Computed values

Within r2SCAN+rVV10//rev-vdW-DF2, Mo(C6H6)(CO)3 adsorbed on Mo(110) precovered with 9.1 CO per nm² (1.75 nm² cell) (remark: the same calculation in rev-vdW-DF2 missed its lab check on clean surfaces) is found to have an E_ads (negative if bound) of -5.34 eV.

The band of the umbrella of SiH3 bonded to Si (one mode per cell) at the reacting site after the step Si2H6(g) → Si2H5* + H* (at the two atoms of one dimer (bare Si and bare Si)) on Si₀.₅Ge₀.₅(001)-2×1 (clean) (2.5 nm² surface cell) was studied in PBEsol (remark: not checked against measurements; the product may have lower forms), where its infrared intensity per cell for polarization perpendicular to the surface equals 1.6 km/mol.

an intermediate of the gas-phase ligand exchange Rh(acac)(cod) + AlH(CH3)2 → RhH(cod) + Al(acac)(CH3)2 (singlet, with both the old and the new bonds; acac: acetylacetonate, cod: 1,5-cyclooctadiene) was studied in ωB97X-D3(BJ), where its entropy change from the isolated reactants at 298 K and 1 bar equals -180.0 J/(mol K), its rhodium–aluminum interatomic distance for the additional bond joining the reactants equals 2.67 angstrom, its Rh-Al MBO (additional reactant–reactant bond) equals 0.25 and its net Hirshfeld charge on the first reactant moiety equals 0.16 e.

diffusion of the pair of substitutional Zr and a vacancy on Si sites along the (211) twin boundary in C11b WSi2 was studied in RPBE (remark: not checked against measurements), where its migration barrier along [12̄0] equals 3.63 eV, its migration barrier along [215̄] equals 3.63 eV and its lowest-direction migration energy relative to bulk equals 1.98 eV.